## VSbO₄ [No. 14], at 300 K
DFT-r2SCAN results
frequency at which the normalised accumulated lattice thermal conductivity reaches 50%: 98 1/cm
frequency at which the normalised accumulated lattice thermal conductivity reaches 90%: 233 1/cm

## Bi2In4S9 [P21/m]
r2SCAN+rVV10 and r2SCAN results
position of the strongest Raman peak: 264 1/cm
percentage of the total Raman spectral area in the strongest line: 18
scattering efficiency of the strongest Raman line: 2400 ×10⁻⁹ per cm per sr
combined scattering efficiency of all Raman-active modes: 14000 ×10⁻⁹ per cm per sr
average electronic dielectric constant: 8.12

## MgTi2O5 [Cmc21]
DFT-r2SCAN results
P_sp: 21.4 μC/cm2
ferroelectric switching barrier (upper bound): 26.5 meV atom⁻¹
upper bound on the polar well depth: 26.5 meV atom⁻¹
upper limit of the intrinsic coercive field: 27.8 MV/cm
energy of the nonpolar reference structure relative to the polar phase: 26.5 meV atom⁻¹

## SrCrAsO₆ [No. 149]
r2SCAN+U results
ΔH_f: -2.08 eV per atom

## layered monoclinic GeSe₂, holes
r2SCAN + spin-orbit coupling results
thermopower S with 1e+18 carriers/cm³ at 300 K: 591 uV/K
thermopower S with 1e+19 carriers/cm³ at 300 K: 393 uV/K
thermopower S with 1e+20 carriers/cm³ at 300 K: 202 uV/K
thermopower S with 1e+21 carriers/cm³ at 300 K: 44 uV/K

## AgCuIn2Se4 [I-4], holes
r2SCAN + spin-orbit coupling results
remark: The undoped crystal's own electrons and holes change the coefficient by 10 μV/K or more up to 10¹⁸ per cm³ at 300 K, up to 10¹⁹ at 600 K and up to 10²⁰ at 900 K, and the second set's often at heavier doping and lower temperature too. Those values, of which some even have their sign reversed, hang on the gap, and on giving electrons and holes the same relaxation time. r2SCAN usually makes a gap too narrow. HSE06 gives these bands a gap of 0.77 eV
maximum PF/τ at 300 K: 13 ×10¹⁰ W/(m K² s)
maximum PF/τ at 600 K: 37 ×10¹⁰ W/(m K² s)
maximum PF/τ at 900 K: 56 ×10¹⁰ W/(m K² s)

## GaNbO₄ [No. 30]
DFT-r2SCAN results
remark: signs depend on the cell's orientation
r33^el: 0.64 pm/V
r42^el: 0.03 pm/V
r51^el: 0.10 pm/V
r23^el: 0.03 pm/V
r13^el: 0.09 pm/V

## Mn₂Pd₃O₈ [No. 12], at 300 K
r2SCAN+U results
frequency at 50% cumulative lattice thermal conductivity for 100 nm grains: 84 1/cm
frequency at 90% cumulative lattice thermal conductivity for 100 nm grains: 196 1/cm

## cubic ZnSe, conduction electrons
HSE06 + spin-orbit coupling results
maximum PF/τ at 300 K: 1.5 ×10¹⁰ W/(m K² s)
maximum PF/τ at 600 K: 4.0 ×10¹⁰ W/(m K² s)
maximum PF/τ at 900 K: 7.2 ×10¹⁰ W/(m K² s)

## chalcopyrite AgAlSe₂
DFT-r2SCAN results
average second-order on-site IFC of Ag atoms: 45 N/m
average second-order on-site IFC of Al atoms: 168 N/m
average second-order on-site IFC of Se atoms: 136 N/m

## LaInSe₂ [No. 38]
HSE06 + spin-orbit coupling results
Seebeck coefficient S_c of the undoped material at 300 K: 404 uV/K
Seebeck coefficient S_c of the undoped material at 600 K: 303 uV/K
Seebeck coefficient S_c of the undoped material at 900 K: 256 uV/K

## Ca2Mg2As2O [I4/mmm]
DFT-r2SCAN results
single-axis rms displacement u_rms (Ca, 298 K): 0.087 Å
single-axis rms displacement u_rms (Mg, 298 K): 0.091 Å
single-axis rms displacement u_rms (As, 298 K): 0.078 Å
single-axis rms displacement u_rms (O, 298 K): 0.080 Å